Calculated properties

compound	symmetry	case	functional	net moment [μB/atom]
Sc₂Fe₃CoSi₄	No. 28	-	DFT-PBE	0.10
CrPt₄CoP	No. 123	on the lattice of CrPt4PdP	r2SCAN+rVV10	0.77
CoFe₂Ni₅	No. 65	-	DFT-r2SCAN	1.39
CuCo₃Ni₂	No. 38	-	DFT-HSE06	1.24